DFT results

| crystal | space group | method | upper phonon energy cutoff capturing nine-tenths of the lattice contribution to screening [meV] |
|---|---|---|---|
| MoO3·2H2O | P1 | r2SCAN+U+rVV10 | 124 |